DFT results

## ordered InP0.5As0.25Sb0.25 (P-42m, No. 111)
SevenNet-0 (machine-learned potential) results
ΔH_f: -0.16 eV atom⁻¹